{"formula": "strontium phosphide (SrP3)", "sg": "C2/m, No. 12", "case": "point defect Sn_{P} (site 2 of 4), on 1 of 24 sublattice sites", "xc": "MACE-MPA-0+D3(BJ) (machine-learned potential)", "substitution energy [eV]": 0.53}
{"formula": "rhodium antimonide (Rh2Sb)", "sg": "Pnma, No. 62", "case": "(100)-oriented surface, film 11.4 angstroms in thickness", "xc": "r2SCAN+D3(BJ)-ATM", "density of states within about 0.4 eV of the Fermi level [states/eV per atom]": 0.782}